Compound & Space group & System & Theory & Calculated lowest direct band-gap energy E_dir [eV] \\
\hline
AgCd2AlSe4 & Cm & uniaxial [100] strain of -3% & DFT (PBEsol) & 0.267 \\
okayamalite (Ca2B2SiO7) & - & - & GW (G₀W₀@PBEsol) & 8.451 \\